We ran r2SCAN+rVV10 on CH4 adsorbed on Si(111), with one OH on each top Si atom (coverage 0.87 per nm², intact) (remark: an idealized termination) and found that its minimum non-bonding separation of adsorbate C from surface H is 2.39 Å and its largest change in C-H bond length on adsorption is 0.002 Å.